DFT results

DFT-PBEsol gives MgSrO4 (space group I422, No. 97) a conduction-band effective mass of 0.87 m0.
PET-MAD-S 1.6 (machine-learned potential) gives HfWSe5 (space group I4mm, No. 107) a lowest zone-center optical phonon frequency (negative if imaginary) of -44.90 cm⁻¹.
DFT-PBE gives a nanosheet of Ge2PbC3 (+4.8% biaxial strain in its plane) an electronic DOS in a window of about ±0.2 eV centered on the Fermi energy of 0.153 states/eV per atom.
DFT-PBE gives Sc2In3AlN6 (space group Cm, No. 8) a calculated smallest valence-to-conduction band gap at the same k-point of 1.278 eV.
DFT (LDA) predicts that NaTlCl3 (space group Fm-3m, No. 225) has a calculated smallest valence-to-conduction band gap at the same k-point of 0.912 eV.
MACE-MPA-0 (machine-learned potential) predicts that NaReO4 (space group I41/a) (+3.6% biaxial strain in the (001) plane) has a ΔE vs. the undeformed cell of 3.448 meV per atom and a mean in-plane stress (negative in compression) of 1.028 GPa.
rev-vdW-DF2 predicts that Si5C4Sn (space group R3m) (at 1.5 GPa) has an atomic volume of 13.2 Å³/atom.
PET-OMat-S (machine-learned potential) gives ordered MgTe0.5S0.5 (space group Cm, No. 8) an atomic volume of 28.2 Å³/atom.